Computed values

Calculations on CH₃CH(CH₃)OH(a) → CH₃CH(CH₃)O(a) + H(a) on Ru(0001) precovered with 0.6 p-cymene/nm² (1.59 nm² cell, cymene: p-cymene) with harmonic transition-state theory on optB88-vdW//rev-vdW-DF2 (remark: the same calculation in rev-vdW-DF2 missed its lab check on clean surfaces' barriers; any barrier to entering the layer is left out; may be too fast, as any rise to the separated fragments isn't counted) yield a log10(s_r) at 300 °C, with s_r the reactive sticking coefficient without blocking by the layer of -0.4.